{"compound": "Nd3Ni6Si2", "space_group": "Im-3m", "method": "r²SCAN", "mean Bader charge on neodymium atoms [e]": 1.26, "mean Bader charge on nickel atoms [e]": -0.45, "mean Bader charge on silicon atoms [e]": -0.49}